Calculated properties

In the lab, KClO4 (Pnma) shows a bulk modulus of 19.3 GPa.
Q: What does r2SCAN+rVV10 give for high-temperature cubic potassium chlorate(VII)?
A: The K0 is 22 GPa.

Q: What does r2SCAN+rVV10 give for the lanthanum palladium antimonide LaPdSb [#194]?
A: The K0 is 89 GPa.